Calculated properties

| Formula | Symmetry | Case | Functional | Result |
|---|---|---|---|---|
| Ti6Si2B | P-62m | - | G0W0@r2SCAN | τ<sub>e</sub> at 2 eV (G₀W₀) 5.2 fs; mean free path for inelastic scattering of 2 eV electrons at the G0W0 level 0.9 nm; mean free path for inelastic scattering of 5 eV electrons at the G0W0 level 0.3 nm; hot-hole lifetime at 2 eV (G0W0) 4.2 fs; hole λ<sub>inel</sub> (2 eV, G₀W₀) 0.7 nm |
| As1 S1 Sc2 | I4<sub>1</sub>/amd, No. 141 | start: r²SCAN | G0W0@r2SCAN | τ<sub>e</sub> at 2 eV (G₀W₀) 2.9 fs; mean free path for inelastic scattering of 2 eV electrons at the G0W0 level 0.6 nm; hot-hole lifetime at 2 eV (G0W0) 13.5 fs; hole λ<sub>inel</sub> (2 eV, G₀W₀) 6.1 nm; mean free path for inelastic scattering of 5 eV electrons at the G0W0 level 0.6 nm |
| Ag3 Sn1 | Fm-3m, No. 225 | - | G0W0@r2SCAN | τ<sub>e</sub> at 2 eV (G₀W₀) 21.0 fs; mean free path for inelastic scattering of 2 eV electrons at the G0W0 level 21.0 nm; mean free path for inelastic scattering of 5 eV electrons at the G0W0 level 4.4 nm; hot-hole lifetime at 2 eV (G0W0) 13.5 fs; hole λ<sub>inel</sub> (2 eV, G₀W₀) 13.9 nm |
| Lu3S4 | Cmmm | start: r²SCAN | G0W0@r2SCAN | τ<sub>e</sub> at 2 eV (G₀W₀) 4.3 fs; mean free path for inelastic scattering of 2 eV electrons at the G0W0 level 2.3 nm; mean free path for inelastic scattering of 5 eV electrons at the G0W0 level 0.7 nm |
| Ag1 Cd3 | Pm-3m, No. 221 | - | G0W0@r2SCAN | τ<sub>e</sub> at 2 eV (G₀W₀) 11.9 fs; mean free path for inelastic scattering of 2 eV electrons at the G0W0 level 20.9 nm; mean free path for inelastic scattering of 5 eV electrons at the G0W0 level 5.3 nm; hot-hole lifetime at 2 eV (G0W0) 11.8 fs; hole λ<sub>inel</sub> (2 eV, G₀W₀) 15.3 nm |
| Ge5 I1 Te4 | I4/mmm, No. 139 | start: r²SCAN | G0W0@r2SCAN | τ<sub>e</sub> at 2 eV (G₀W₀) 6.4 fs; mean free path for inelastic scattering of 2 eV electrons at the G0W0 level 7.8 nm; hot-hole lifetime at 2 eV (G0W0) 20.6 fs; hole λ<sub>inel</sub> (2 eV, G₀W₀) 15.6 nm; mean free path for inelastic scattering of 5 eV electrons at the G0W0 level 1.7 nm |